Computed values

| Compound | Space group | System | Theory | Remark | Result |
|---|---|---|---|---|---|
| chalcopyrite ZnSiSb2 | - | (110) surface, 10.7 Å film | HSE | - | calculated smallest direct gap 1.104 eV |
| Ga-III | I4/mmm | (110) surface, 10.0 Å film | HSE | doubtful | density of states within about 0.2 eV of the Fermi level 0.438 states/eV per atom |
| Nb5Ta4Hf | P4/mmm | (101) surface, 9.7 Å film | GGA-PBEsol | - | density of states within about 0.2 eV of the Fermi level 1.192 states/eV per atom |
| Sc2AsTe | P63/mmc | neutral Sc vacancy, 32-atom cell, from the pure elements | BEEF-vdW | doubtful: it includes the strain energy of another functional's geometry | formation energy 2.21 eV |